Calculated properties

An ordered monolayer of the carboxylic acid C9H18O2 (R-COOH → RCOO* + ½ H2, R = octyl) on clean Cu(111) single-crystal surface (Γ = 4.55 molecules nm⁻², 1/cell) was studied in optB88-vdW on rev-vdW-DF2 geometries (remark: this kind of calculation missed its lab check; such changes were mostly too negative; noisy by about 0.05 eV), where its ΔΦ equals -1.03 eV.